DFT results

amorphous Hf2Si2O5N2, reaction Hf-N + NH3 → Hf-NH2 + H-N of one molecule with one Hf-N bond, at one 2.06 Å bond picked for a low transition state, with the attacked Hf bonded to 3 O and 2 N, and the leaving N to 4 Hf at angles of 94°, 103° and 136° to the bond / r²SCAN+rVV10 (remark: this method missed its lab check on reaction energies; a learned potential made the glass; other bonds change too; the search is unsure in glasses with a metal; the attacked bond doesn't fully break) / E(product) − E(empty glass) − E(free molecule): -0.72 eV
bare TiN(100), reaction PhNMe2 → C8H10N* + H* (by C-H scission, with the H going to the surface's N; PhNMe2 = N,N-dimethylaniline), 1.16 nm² cell / RPBE//r²SCAN+rVV10 (remark: not checked against measurements) / adsorbed-product state energy with respect to the isolated reactants: 1.93 eV